r2SCAN+rVV10 run on Sb5 cluster on Ru(0001), lowest form found, unreacted with the surface (remark: this method missed its lab check; a larger cell may hold a lower, longer shape) finished: dissociation energy for loss of one atom as an isolated adatom = -0.07 eV
r2SCAN+rVV10 run on 6-atom tantalum nucleus on α-cristobalite SiO2(101) bearing 4.9 single (non-geminal) silanols per nm², lowest form found, unreacted with the surface (remark: this method missed its lab check; may include a change of the surface itself; rests on an intact structure that is metastable against reacting with the surface; the program warned about an electronic state) finished: dissociation energy for loss of one atom as an isolated adatom = 4.93 eV
rev-vdW-DF2 run on 5-atom Ag cluster on clean Ge(100), p(2×2) asymmetric-dimer reconstruction, lowest form found, unreacted with the surface (remark: the same calculation in r2SCAN+rVV10 missed its lab check; may include a change of the surface itself; an atom lies within the surface) finished: dissociation energy for loss of one atom as an isolated adatom = 0.53 eV